{"formula": "Si-CH3-capped amorphous SiO2 with 4.1 groups per nm²", "case": "one impact of a neutral 5 eV H atom, θ = 0°, aim point 0.1 Å from the topmost Si atom, impact parameters 1.28 Å to H at 1.7 Å above the top and 1.40 Å to C at 0.8 Å above the top, T = 0 K", "xc": "r2SCAN molecular dynamics", "remark": "not checked against measurements; one trajectory, not a mean; a learned potential made the glass", "number of ruptured substrate bonds in the final configuration": 0.00}